Computed values

formula & space group & case & theory & theoretical band gap [eV] \\
\hline
BeCd$_{3}$Te$_{4}$ & I$\bar{4}$2m & - & HSE06 & 2.00 \\
AlLaO$_{4}$Sr & I4mm & - & evGW0@r2SCAN & 5.36 \\
RbSe$_{4}$TlY$_{2}$ & P$\bar{6}$m2 & - & SG4 & 1.46 \\
Al$_{2}$Ir$_{3}$Mn & P$\bar{3}$m1 & at 15 GPa & PBEsol+DMFT & 0.00 \\
Au$_{2}$CdSe$_{4}$Si & Pmn2$_{1}$ & - & HSE06 & 1.75 \\
C$_{4}$H$_{12}$Br$_{4}$FeP & F$\bar{4}$3m & (001) in-plane biaxial strain of +2% & LDA & 0.95 \\
ReTiS$_{4}$ & P-3m1 & - & LDA & 0.00 \\
Al$_{3}$Ga$_{4}$N$_{7}$ & R3m & - & PBEsol & 1.62 \\